First-principles data

* LiAgB2C2 (space group Imm2): PBEsol (remark: doubtful) mean density of states in a window of roughly ±0.4 eV centred on EF 0.069 states/eV per atom
* W2Al (space group P42/mnm): PBE mean density of states in a window of roughly ±0.4 eV centred on EF 0.529 states/eV per atom
* Be12V (space group I4/mmm): PBEsol mean density of states in a window of roughly ±0.4 eV centred on EF 0.230 states/eV per atom, spin polarization ratio near the Fermi energy -0.04 %, maximum spin magnetic moment on a single atom 0.396 Bohr magnetons
* Zn6SeTe5 (space group Cmmm): PBEsol mean density of states in a window of roughly ±0.4 eV centred on EF 0.447 states/eV per atom
* Ta2Mo2Se7Te (space group Pm): LDA mean density of states in a window of roughly ±0.4 eV centred on EF 0.378 states/eV per atom
* Cu₃S₂Se (space group P6̄m2), [0001] axis strained uniaxially by +2.4%: r²SCAN+D3(BJ) mean density of states in a window of roughly ±0.4 eV centred on EF 0.293 states/eV per atom
* Sn₆C₅Ge (space group P3m1), at 4 gigapascals: LDA mean density of states in a window of roughly ±0.4 eV centred on EF 0.161 states/eV per atom
* RhIr₂NbO₈ (space group Imm2): LDA mean density of states in a window of roughly ±0.4 eV centred on EF 0.344 states/eV per atom
* Ta₆AlSiC₄ (space group P6̄m2): PBEsol mean density of states in a window of roughly ±0.4 eV centred on EF 0.320 states/eV per atom
* Ti2Rh5Co2Al5 (space group P4mm): PBE mean density of states in a window of roughly ±0.4 eV centred on EF 0.559 states/eV per atom, spin polarization ratio near the Fermi energy 2.81 %, maximum spin magnetic moment on a single atom 0.368 Bohr magnetons
* ordered Ta₀.₅Nb₀.₅N (space group Pmm2), Pmm2 site ordering, fraction of unlike pairs = 17%: r2SCAN mean density of states in a window of roughly ±0.4 eV centred on EF 0.064 states/eV per atom
* Si (space group Cmcm): optB88-vdW (remark: doubtful: the k-mesh, or the interpolation on it, may be too coarse) mean density of states in a window of roughly ±0.4 eV centred on EF 0.445 states/eV per atom